DFT results

compound & symmetry & case & theory & remark & result \\
\hline
trigonal CdHgMg2Te4 & No. 156 & - & DFT (r2SCAN) & - & softest optical mode frequency at q = 0 (negative if unstable) 21.25 cm⁻¹ \\
tetragonal FeHgNNi2 & No. 123 & - & DFT (PBEsol) & - & net magnetic moment μ 0.4 μ_B/atom \\
hexagonal aluminium diboride & No. 191 & -1.2% uniaxial strain along [11-20] & MACE-MPA-0 (machine-learned potential) & - & softest optical mode frequency at q = 0 (negative if unstable) 239.2 cm⁻¹ \\
orthorhombic BGa2P3 & No. 44 & - & hybrid DFT (HSE06) & - & calculated Eg 1.5 eV \\
hexagonal PtRuTi & No. 194 & - & PET-OMAD-S (machine-learned potential) & - & G_Hill 64.79 GPa; VRH Young's modulus 177.7 GPa; c11 329.2 GPa; c12 244.3 GPa; c13 131.2 GPa; c33 401.3 GPa \\
rhombohedral MgN2Nb & No. 166 & - & DFT (r2SCAN) & - & density of states within about 0.4 eV of the Fermi energy 0.336 states/eV per atom \\
trigonal AlHRbSb & No. 156 & - & DFT-LDA & - & formation enthalpy -0.4 eV per atom \\
Ba2SrTe3 & P-3m1 & - & DFT (PBEsol) & without LO-TO splitting & highest Γ-point phonon frequency 141 cm⁻¹ \\